First-principles data

Calculations on a (001)-oriented surface of IrIn₂O₆ (iridium indium oxide) in #136 (4.9 Å slab) with r2SCAN+D3(BJ) yield a work function Φ of 4.6 eV. With r2SCAN+rVV10, we obtain for Se substituting for As in a sheet of AsP3 (1 in 12) (remark: doubtful) an electron affinity χ of 4.5 eV. With HSE, we obtain for AsGa₂In₂Sb₃(11-20) in #156 (11.0 Å slab) a calculated energy gap of 1.1 eV. Calculations on BaCoO₈Te₂(100) in #12 (8.5 Å slab) with GGA-PBEsol yield an electron affinity χ of 5.0 eV. With GGA-PBEsol, we obtain for a scandium-for-gold substitution in delta-AuSn in #194 (sublattice concentration 1/16) a near-Fermi-level density of states (DOS, window half-width ≈ 0.4 eV) of 0.387 states/eV per atom. With SevenNet-l3i5 (machine-learned potential), we obtain for Rh2CoAl in Fm-3m a GH of 45.68 GPa, an aggregate Young's modulus Y (VRH) of 127.8 GPa, a single-crystal elastic constant C11 of 223.0 GPa, a single-crystal elastic constant C12 of 204.0 GPa, a single-crystal elastic constant C44 of 110.8 GPa and a ν (Hill average) of 0.399. Calculations on GaAl₂Sb₃ (gallium aluminum antimonide) in #9 with HISS+SOC yield a calculated lowest direct band-gap energy E_dir of 1.595 eV. Calculations on the (110) surface of Co3CuAl4 in P2/m (6.9 Å film) with r²SCAN yield a near-Fermi-level density of states (DOS, window half-width ≈ 0.2 eV) of 0.602 states/eV per atom.